{"compound": "BaTcO₃", "space_group": "No. 221", "method": "the RPA on the volume (on r2SCAN's orbitals)", "volume in the random-phase approximation [Å3/atom]": 13.07}
{"compound": "LiNi3O4", "space_group": "C2/m", "method": "r2SCAN+U", "formation energy [eV atom⁻¹]": -1.4}